K2GeCl6 in I4/m, +4.5% shear strain between [100] and [001] by r²SCAN → static k value 6.7